DFT results

Q: What does r²SCAN give for YTa3N6 in P21/m?
A: The formation energy is -1.4 eV/atom.

Q: What does HSE give for In2MgCu2S5 in Cm?
A: The formation energy is -0.8 eV/atom.

Task: estimate the r²SCAN result for Cu3PtLa2 in Fmmm.
Answer: formation energy -0.5 eV/atom

Q: What does r²SCAN give for Ca2PrRh in Cmcm?
A: The formation energy is -0.4 eV/atom.